DFT results

zero-bias junction of FE Hf₀.₅Zr₀.₅O₂(001) (Pca2_1) with O-terminated RuO₂(100) on both sides, 8 cation planes thick, ordered alloy, rutile RuO2 strained to fit the film, abrupt single-domain model, polarization counted from cubic fluorite, with 1 O removed for each outermost cation at its top interface, polarized away from the top interface | LDA on r²SCAN+rVV10 geometries (remark: not checked against measurements; an electrode reconstructed; sensitive to spin; sensitive to spin in the reference capacitor; the reference film became distorted at an interface) | n-type Schottky barrier shift at the top interface with respect to the stoichiometric case: -1.31 eV
(111)-oriented polar orthorhombic HfO₂ (space group Pca2_1) between short-circuited (0001)-oriented ruthenium electrodes, 6 cation planes thick, hcp Ru strained to fit the film, abrupt single-domain model, polarization counted from cubic fluorite, with 1/2 O added and 1/2 H added for each outermost cation at its top interface, polarized away from the top interface | TASK on r²SCAN+rVV10 geometries (remark: not checked against measurements) | n-type Schottky barrier shift at the top interface with respect to the stoichiometric case: 0.52 eV
RuAl/Hf₀.₅Zr₀.₅O₂/RuAl capacitor (polar Pca2_1 (001) film, (110) electrodes, short-circuited), 8 cation planes thick, ordered alloy, CsCl-type RuAl strained to fit the film, abrupt single-domain model, polarization counted from cubic fluorite, with 1/2 F added for each outermost cation at its top interface, polarized away from the top interface | r²SCAN+rVV10 (remark: not checked against measurements) | n-type Schottky barrier shift at the top interface with respect to the stoichiometric case: -0.11 eV
zero-bias junction of FE ZrO₂(001) (Pca2_1) with Ti-terminated TiN(111) on both sides, 8 cation planes thick, rock-salt TiN strained to fit the film, abrupt single-domain model, polarization counted from cubic fluorite, with 1/2 H added for each outermost cation at its top interface, polarized toward the top interface | r²SCAN+rVV10 (remark: not checked against measurements; a band edge is near the Fermi level in r2SCAN+rVV10, so carriers may spill into the film in the reference capacitor; electrons in the film probably pin an interface's barrier in the reference capacitor) | n-type Schottky barrier shift at the top interface with respect to the stoichiometric case: 0.39 eV